compound & symmetry & case & expt. & functional & remark & work function [eV] \\
\hline
TiMoN2 & - & (10-10) thin film, ~7 Å thick, outermost N replaced by C & - & r2SCAN & - & 4.4 \\
SnGe & R-3m & (0001) slab, slab thickness 14.1 Å, H-passivated & - & PBE & - & 4.5 \\
Pt2Sn3 & P63/mmc & (0001) surface, 6.5 Å film & - & PW91 & - & 3.9 \\
Si2CGe & R3m & (11-20) slab, t_film = 8.3 Å & - & LDA & - & 4.6 \\
WMo & Pmmm & (001) slab, t_film = 4.4 Å & - & PBEsol & - & 4.6 \\
Fe & Im-3m & (001) surface, 13.8 Å film & work function 4.4 eV ((001) face, approximate value) & LDA & - & 4.4 \\
NiCu & P4/nmm & (001) slab, t_film = 21.1 Å & - & PBEsol & - & 4.7 \\
ZrTe2 & - & sheet & - & HSE06 & doubtful: this k-mesh is coarse for a metal & 4.7 \\
tantalum disulfide & - & neutral V_Ta in a sheet, supercell size: 36 atoms & - & PBEsol & - & 5.3 \\
Mg3Cd & Pm-3m & (111) surface, 5.0 Å film & - & LDA & - & 4.0 \\
CoCu3 & P4/mmm & (110) slab, t_film = 3.5 Å & - & LDA & - & 5.0 \\
yttrium nickel borocarbide & I4/mmm & (100) slab, t_film = 7.1 Å & - & PBE+rVV10L & - & 4.2 \\
Ta5NbN6 & P-62m & (10-10) slab, t_film = 13.5 Å & - & LDA & - & 4.7 \\
rock salt scandium phosphide & Fm-3m & (001) slab, t_film = 10.6 Å & - & PBEsol & - & 4.4 \\
Ni2Cu3 & Immm & (001) slab, t_film = 19.0 Å & - & PBEsol & - & 4.1 \\
TaMo4 & - & (0001) thin film, thickness ≈ 14 Å, indexed as {111} in the underlying cubic cell, W substituted for the outermost Mo & - & PBE & - & 4.1 \\
manganese antimonide & P6_3/mmc & (11-20) slab, t_film = 6.0 Å & - & PBE & - & 4.2 \\
TiVO4 & Cmmm & (100) slab, t_film = 6.5 Å & - & AM05 & - & 5.4 \\
eta carbide (Fe2C) & - & (001) slab, t_film = 4.2 Å & - & PBEsol & - & 4.7 \\
TiSi2 & - & (001) film, about 8 Å thick, with Zr for the outermost Ti & - & PBEsol & - & 3.5 \\
LaB5C & P4mm & (110) surface, 14.7 Å film & - & PBE & - & 4.5 \\
rock salt tin selenide & Fm-3m & (110) slab, t_film = 6.3 Å & SnSe (Pnma): work function 3.9 eV & WC & - & 4.1 \\
SnHfGe2 & R3m & (11-20) surface, 8.7 Å film & - & LDA & doubtful: the cells may differ in a second way, such as a distortion that only some of them made, so their differences needn't come from the stated change & 4.6 \\
PdNi & P-3m1 & (10-10) slab, t_film = 4.6 Å & - & LDA & - & 5.4 \\